Task: estimate the GGA-PBEsol result for the (100) surface of Cu8Al [I4/mmm] (7.6 Å film) (remark: doubtful).
Answer: DOS near E_F (about ±0.2 eV) 0.290 states/eV per atom

Task: estimate the optB86b-vdW result for a sheet of HfTaSe2Te2 [Cm] (1 layer) (remark: doubtful: it includes the strain energy of another functional's geometry).
Answer: E_form -0.7 eV/atom

Q: What does HSE give for Bi4S5Se [#12]?
A: The calculated band gap E_g is 1.1 eV.

Task: estimate the HLE16 result for Mg2CdSe2Te [Cmc21] (remark: doubtful).
Answer: hole conductivity effective mass (directional harmonic mean) 0.795 m0

Task: estimate the rVV10 result for W2Te5Se [#1].
Answer: cell volume per atom 26 Å³ per atom

Task: estimate the PET-MAD-S 1.6 (machine-learned potential) result for Mg4ZnIn5 [#123].
Answer: cell volume per atom 22 Å³ per atom

Task: estimate the TM result for bismuth incorporated on the tin sublattice (site 1 of 2) in TiSn3S8 [#12] (1-in-6 replacement).
Answer: calculated highest occupied to lowest unoccupied eigenvalue gap 0.000 eV

Q: What does GGA-PBEsol give for a ScSbTe(010) slab [#62] (8.1 Å thin film)?
A: The DOS near E_F (about ±0.2 eV) is 0.338 states/eV per atom.